Calculated properties

At the HSE06+SOC level, electron transport in Ge1 Pt1 S2 Se1 (C2/m, #12) shows a max. power factor/τ (Seebeck magnitude ≥ 100 μV/K, T = 300 K) of 2.6 ×10¹⁰ W/(m K² s), a max. power factor/τ (Seebeck magnitude ≥ 100 μV/K, T = 600 K) of 7.6 ×10¹⁰ W/(m K² s) and a max. power factor/τ (Seebeck magnitude ≥ 100 μV/K, T = 900 K) of 33 ×10¹⁰ W/(m K² s).
According to r2SCAN, B1 Ni4 Tb1 (P6/mmm, #191) has a superconducting critical temperature Tc at μ* = 0.10 without 4f magnetic moments of 0.00 K and a superconducting critical temperature Tc at μ* = 0.16 without 4f magnetic moments of 0.00 K.
At the HSE06+SOC level, free holes in Bi2 Ca2 O2 S3 (C2/m, #12) shows an absolute Seebeck coefficient S(T = 600 K) at doping level N = 1e+18 cm⁻³ of 579 uV/K, an absolute Seebeck coefficient S(T = 600 K) at doping level N = 1e+19 cm⁻³ of 382 uV/K, an absolute Seebeck coefficient S(T = 600 K) at doping level N = 1e+20 cm⁻³ of 195 uV/K and an absolute Seebeck coefficient S(T = 600 K) at doping level N = 1e+21 cm⁻³ of 78 uV/K.
According to r2SCAN+rVV10, PdAuF6 (P-1) (at 300 K) has an upper cut-off frequency enclosing 50% of the integrated spectral thermal conductivity κ(ω) of 48 cm^-1 and an upper cut-off frequency enclosing 90% of the integrated spectral thermal conductivity κ(ω) of 212 cm^-1.
According to r2SCAN+rVV10, MgIn2Se4 (R-3m) (at 600 K) has an upper cut-off frequency enclosing 50% of the integrated spectral thermal conductivity κ(ω) of 44 cm^-1 and an upper cut-off frequency enclosing 90% of the integrated spectral thermal conductivity κ(ω) of 80 cm^-1.
At the r2SCAN+SOC level, electrons in SrBi2O4 (C2/m) shows an absolute Seebeck coefficient S(T = 600 K) at doping level N = 1e+18 cm⁻³ of -607 uV/K, an absolute Seebeck coefficient S(T = 600 K) at doping level N = 1e+19 cm⁻³ of -409 uV/K, an absolute Seebeck coefficient S(T = 600 K) at doping level N = 1e+20 cm⁻³ of -214 uV/K and an absolute Seebeck coefficient S(T = 600 K) at doping level N = 1e+21 cm⁻³ of -61 uV/K.
According to r2SCAN and r2SCAN+rVV10, Ga2 Se2 Te2 Zn1 (P1, #1) (remark: signs depend on the cell's orientation) has an electronic contribution to the Pockels coefficient r63 of 4.11 pm/V, an electronic contribution to the Pockels coefficient r52 of 3.97 pm/V, an electronic contribution to the Pockels coefficient r41 of 3.86 pm/V, an electronic contribution to the Pockels coefficient r43 of 0.91 pm/V, an electronic contribution to the Pockels coefficient r32 of 0.86 pm/V and an electronic contribution to the Pockels coefficient r22 of 0.64 pm/V.
According to HSE06+SOC, free holes in Al2 Bi1 Sb1 (I4̄2d, #122) has an absolute Seebeck coefficient S(T = 600 K) at doping level N = 1e+18 cm⁻³ of 506 uV/K, an absolute Seebeck coefficient S(T = 600 K) at doping level N = 1e+19 cm⁻³ of 310 uV/K and an absolute Seebeck coefficient S(T = 600 K) at doping level N = 1e+20 cm⁻³ of 136 uV/K.
At the HSE06+SOC level, free holes in O7 Sc3 Ta1 (C222₁, #20) shows a peak relaxation-time-normalized power factor at room temperature of 13 ×10¹⁰ W/(m K² s), a peak relaxation-time-normalized power factor at 600 K of 19 ×10¹⁰ W/(m K² s) and a peak relaxation-time-normalized power factor at 900 K of 22 ×10¹⁰ W/(m K² s).
At the r2SCAN+SOC level, electron transport in beta-SiB₃ shows an absolute Seebeck coefficient S(T = 300 K) at doping level N = 1e+18 cm⁻³ of -514 uV/K, an absolute Seebeck coefficient S(T = 300 K) at doping level N = 1e+19 cm⁻³ of -319 uV/K, an absolute Seebeck coefficient S(T = 300 K) at doping level N = 1e+20 cm⁻³ of -146 uV/K and an absolute Seebeck coefficient S(T = 300 K) at doping level N = 1e+21 cm⁻³ of -35 uV/K.
According to r2SCAN and HSE06, F6 Ge1 Pd1 (R3̄, #148) has an ε∞ of 2.44, an ionic dielectric constant of 2.83, a RI of 1.56, a birefringence of 0.025, a sub-gap reflectivity R of 0.048 and an αel of 7.73 Å³ per formula unit.
At the r2SCAN level, the Y 3d core level of Ir1 Pt1 Si4 Y2 (Amm2, #38) (reference: yttrium, in space group 194) shows a binding energy with respect to EF of 156.24 eV, a ΔBE of 0.44 eV, an initial-state core-level shift of 0.11 eV and a final-state part of the XPS binding energy shift of 0.33 eV.
According to PBEsol+SOC, Si1 Te2 Y3 (Immm, #71) has a Tc (μ* = 0.10) of 0.00 K and a Tc (μ* = 0.16) of 0.00 K.
At the r2SCAN level, CoGa2S4 (I-4) (at 300 K) shows a force from third-order IFCs as % of that from second-order IFCs at classical thermal displacements of 17, a four-phonon share of heat-carrying phonon scattering in per cent of 6 and an off-diagonal contribution to lattice thermal conductivity in percent of 0.00.
At the HSE06+SOC level, holes in Bi2Ge3Se6 (R3m) shows an absolute Seebeck coefficient S(T = 600 K) at doping level N = 1e+18 cm⁻³ of -7 uV/K, an absolute Seebeck coefficient S(T = 600 K) at doping level N = 1e+19 cm⁻³ of -7 uV/K, an absolute Seebeck coefficient S(T = 600 K) at doping level N = 1e+20 cm⁻³ of -6 uV/K and an absolute Seebeck coefficient S(T = 600 K) at doping level N = 1e+21 cm⁻³ of 7 uV/K.
According to r2SCAN, Ba3MgPtO6 (R-3c) has a pressure dependence ∂νi/∂P of the highest-frequency vibration of 5.0 cm-1/GPa, a Grüneisen parameter of the highest-frequency mode of 0.92, a smallest Gruneisen parameter of phonon modes at 50 cm-1 and above of 0.8 and a K of 109 GPa.